r²SCAN+rVV10 predicts that a gain peak (mostly the O-H stretch of hydrogen-bonded OH bonded to two Hf; the lower in wavenumber of 2 such) in the infrared difference spectrum (after less before, reacting groups only, field normal to the surface, 20 cm-1 line width) of the step O-H* + SiCl4 → O-SiCl3* + HCl on hydroxylated monoclinic HfO2(-111), with 2.3 terminal OH and 2.3 bridging OH per nm² (1.3 nm² cell) (remark: not checked against measurements; the product may have lower forms) has an infrared intensity gained (per cell, as that of one line of the same height) of 21 km/mol. r²SCAN+rVV10 predicts that a gain peak (mostly the B-H stretch of BH bonded to B and Si) in the infrared difference spectrum (after less before, reacting groups only, field normal to the surface, 20 cm-1 line width) of the step Si-H* + B2H6 → Si-B2H5* + H2 on hydrogen-terminated silicon (100)-(2×1) with one hydrogen atom at each end of every dimer (1.2 nm² cell) (remark: not checked against measurements; the product may have lower forms) has an infrared intensity gained (per cell, as that of one line of the same height) of 9.9 km/mol. r²SCAN+rVV10 predicts that a gain peak (mostly the antisymmetric C-H stretch of CH3 bonded to O) in the infrared difference spectrum (after less before, reacting groups only, field normal to the surface, 20 cm-1 line width) of the step O-HfCl3* + MeOH → O-HfCl2(OMe)* + HCl (earlier: HfCl4 binds at O-H and loses Cl as HCl) on α-cristobalite SiO2(101) with 4.9 single silanols per nm² (1.6 nm² cell) (remark: not checked against measurements; the product may have lower forms) has an infrared intensity gained (per cell, as that of one line of the same height) of 9.1 km/mol. r²SCAN+rVV10 predicts that a gain peak (mostly the N-H stretch of hydrogen-bonded NH bonded to two Si; the lower in wavenumber of 2 such) in the infrared difference spectrum (after less before, reacting groups only, field normal to the surface, 20 cm-1 line width) of the step N-H* + SiCl4 → N-SiCl3* + HCl on β-Si3N4(0001) with 6.0 NH2 and 6.0 NH per nm² (1.5 nm² cell) (remark: not checked against measurements; the product may have lower forms) has an infrared intensity gained (per cell, as that of one line of the same height) of 150 km/mol. r²SCAN+rVV10 predicts that a gain peak (mostly the antisymmetric N-C stretch of CH3 bonded to N) in the infrared difference spectrum (after less before, reacting groups only, field normal to the surface, 20 cm-1 line width) of the step Hf(NMe2)4 → Hf(NMe2)3* + NMe2* on Ru(0001) with 0.25 ML of O in hcp hollows, (2×2) (1.0 nm² cell) (remark: not checked against measurements; the product may have lower forms) has an infrared intensity gained (per cell, as that of one line of the same height) of 7.1 km/mol.